Simulation summary

[PBEsol] La4PdNi in P4/mcc: bulk elastic modulus = 51 GPa
[r2SCAN] HfRh4Zn2Si in P4/mmm, Al_Si, on 1 of 4 sublattice sites: a-axis lattice constant = 4.222 Å, lattice parameter c = 6.268 Å, average distance from the dopant site to its 8 nearest neighbors = 2.612 Å, volume change per atom = 0.374 %